Computed values

* Mg$_2$SnSiO$_6$ [C2/m]: PBEsol low-frequency dielectric constant 18.8
* CdMgSSe [Pmn2$_1$]: r2SCAN low-frequency dielectric constant 7.8
* K2NiF4-type Ba$_2$ZrO$_4$, at p = 3 GPa: r2SCAN low-frequency dielectric constant 30.9
* SrCaOTe [P63mc]: r2SCAN low-frequency dielectric constant 10.9
* magnesium metaphosphate (MgP$_2$O$_6$) [P$\bar{3}$1m]: r²SCAN+D3(BJ)-ATM low-frequency dielectric constant 8.7
* RbLiTeBr$_6$ [P312]: r2SCAN low-frequency dielectric constant 8.8
* InGa$_4$AlN$_6$ [P3m1]: PBEsol (remark: doubtful) low-frequency dielectric constant 10.8
* Mg$_3$Zn$_3$GeO$_8$ [C2/m]: r2SCAN low-frequency dielectric constant 12.2
* YGaF6 [Fm-3m], -1% biaxial strain in the (001) plane: r2SCAN low-frequency dielectric constant 5.7
* aluminium arsenide (AlAs), (111) biaxial strain, ε$_∥$ = +2%, ε$_⊥$ = 0: r2SCAN low-frequency dielectric constant 10.6 [observed: unstrained AlAs (zincblende, F-43m): static permittivity 10.1 (298 K)]
* Au$_2$Al$_2$Se$_3$Te [C2], at p = 6 GPa: r²SCAN+D3(BJ) low-frequency dielectric constant 13.5
* LaLuCu$_2$O$_2$Se$_2$ [P4mm], (100) in-plane biaxial strain of -1%: r2SCAN low-frequency dielectric constant 20.0